First-principles data

Be impurity in WC (P-6m2) (rich limits from the elemental reference phases or the onset of spontaneous vacancy formation, neglecting secondary compound phases) was studied in optB86b-vdW on r2SCAN geometries (remark: the same calculation in r2SCAN missed its lab check; may not be converged with the cell's size; this route is in doubt), where its equilibrium E_a for W-vacancy-assisted diffusion from the ground-state site, W-rich equals 12.77 eV and its equilibrium activation energy Q for diffusion via W vacancies in the C-rich limit, measured from its lowest-energy site equals 11.79 eV.
Ge impurity in W2C (P-31m) (rich limits from the elemental reference phases or the onset of spontaneous vacancy formation, neglecting secondary compound phases) was studied in RPBE on r2SCAN geometries (remark: the same calculation in r2SCAN missed its lab check), where its equilibrium E_a for W-vacancy-assisted diffusion from the ground-state site, W-rich equals 3.16 eV and its equilibrium activation energy Q for diffusion via W vacancies in the C-rich limit, measured from its lowest-energy site equals 3.11 eV.